Computed values

rev-vdW-DF2 predicts that a single Ge adatom on monolayer 1T-HfS2 (remark: not checked against measurements) has an adsorption energy from the free atom (negative if bound) of -2.409 eV.
r²SCAN ΔSCF gives substitutional In paired with substitutional S in diamond-cubic Ge (Fd-3m) (at the measured lattice, charge +1, atom: Ge with 3 Ge at 2.45 to 2.47 Å and 1 S at 2.47 Å, 2.5 Å from the defect) (remark: such values missed their lab check; one k-point can split like atoms by about 0.3 eV) an initial-state part of the Ge 2p shift (relative to the perfect crystal) of 0.85 eV.
RPBE on r²SCAN geometries predicts that one impact of a neutral 25 eV Kr atom on Si(100)-(2×1), with one Br on each dimer atom (incident along the normal, aimed at a point 0.1 Å from the highest Si atom, on a line that passes 0.77 Å from Br 2.1 Å above the top and 0.10 Å from Si at the top, slab at 0 K, at the moment of the greatest force on the projectile) (remark: not checked against measurements; one trajectory, not a mean) has a potential energy (relative to the slab at rest and the projectile far away) of 11.80 eV.
RPBE//rev-vdW-DF2 predicts that the reaction BH3* + Cl* → BH2* + HCl* on Mo(321) precovered with 7.2 Cl per nm² (1.11 nm² cell) (remark: the layer rearranges into a higher form than its reference, and a lower one may exist) has an activation barrier from the separately adsorbed reactants of 1.95 eV and a reverse activation barrier from the separately adsorbed products of 0.81 eV.
r2SCAN meta-GGA predicts that N substituting for O paired with Si substituting for La in A-La2O3 (charge +3, at a 4-fold site of O, C1 symmetry, local vibrational mode: the 5th highest of 5, shared by the defect's N and Si) (remark: its lab check passed, but had no case like this) has a harmonic wavenumber of 702 cm-1, a harmonic wavenumber (¹⁵N in place of ¹⁴N at the defect's N) of 688 cm-1 and a harmonic wavenumber (³⁰Si in place of ²⁸Si at the defect's Si) of 697 cm-1.
r²SCAN-D4//ωB97X-D3(BJ) gives gaseous Mn(SiH3)(CO)5 (name: pentacarbonyl(silyl)manganese) (remark: not checked against measurements; the double hybrid and the other functionals disagree) a vertical ionization energy of 9.16 eV and an adiabatic ionization energy of 8.90 eV.
r2SCAN meta-GGA gives Be substituting for In paired with Si substituting for In in zincblende InP (F-43m) (charge 0, Cs symmetry, atom: the defect's Be, with 4 P as neighbours) (remark: further local modes may be missing; the cell may be too small) an on-site force constant (stiffest axis, with all other atoms held) of 6.52 eV/Å², an on-site force constant (middle axis, with all other atoms held) of 5.57 eV/Å² and an on-site force constant (softest axis, with all other atoms held) of 3.56 eV/Å².
ωB97M-V/SMD//B3LYP-D4 gives the reaction of H3O⁺(aq) with the Sc2O3 model cluster Sc(OH)F(H2O)-OSc(OH)2(H2O) that hydrolyzes the Sc–O bond (3 further explicit waters, etchant at 1 mol/L, hydrolysis) (remark: this method missed its lab check; the metal has fewer neighbors than in many solids, so may react far more easily than its film; the metal may hold too few waters; ωB97M-V's barriers on metals are below measured ones; forms with a further bridge, which can be much lower, were left out) a continuum solvation part of the Gibbs energy barrier at 25 °C of 1.0 kJ/mol, a zero-point part of the Gibbs energy barrier at 25 °C of -2.7 kJ/mol, a thermal enthalpy part of the Gibbs energy barrier at 25 °C of -2.8 kJ/mol and an entropic (-TΔS) part of the Gibbs energy barrier at 25 °C of 3.9 kJ/mol.
HSE06 on r²SCAN geometries gives an O atom (bonded to 3 Ga at 1.86 to 1.98 Å) in amorphous Ga-Zn oxide (Ga:Zn = 5:1) (defect-free, quenched sample 4) (remark: such values missed their lab check; a learned potential made the glass) a quadrupole coupling C_Q of ¹⁷O of 6.28 MHz.
r2SCAN meta-GGA predicts that an O atom (bonded to 1 In and 2 Zn; 3.84 Å from the defect) at an O vacancy (charge 0; the missing O was bonded to 1 In and 2 Zn; nearest metals Zn at 1.9 Å, Zn at 2.0 Å, Ga at 2.7 Å, In at 2.7 Å and Zn at 3.5 Å) in non-crystalline In–Ga–Zn oxide with [In]:[Ga]:[Zn] = 1:1:2 (remark: not checked against measurements; a learned potential made the glass; with the core hole its sign may differ) has an initial-state O 1s binding-energy shift (relative to its element's mean in the defect-free film) of -0.07 eV and an initial-state O 1s binding-energy shift (relative to the same atom without the defect) of 0.17 eV.
LAK on r²SCAN geometries predicts that an O atom (bonded to 1 In, 1 Ga and 2 Zn; 3.87 Å from the defect) at interstitial H (charge -1; as a hydroxyl; nearest metals Zn at 2.4 Å, Ga at 2.4 Å, In at 2.6 Å, In at 2.8 Å and Zn at 3.0 Å) in amorphous In-Ga-Zn oxide (In:Ga:Zn = 2:1:3) (remark: such values missed their lab check; a learned potential made the glass; metals trap two of the electrons, and in HSE06 such forms are almost never as stable as charge +1) has a quadrupole coupling C_Q of ¹⁷O of -2.03 MHz.
HSE06 ΔSCF on r²SCAN geometries predicts that Be substituting for B paired with S substituting for N in BN (F-43m) (charge 0, atom: Be with 3 N at 1.61 Å and 1 S at 1.85 Å, part of the defect) (remark: such values missed their lab check, which had only other elements) has a core-level Be 1s binding-energy shift (relative to Be on B's site at charge -1) of 0.83 eV.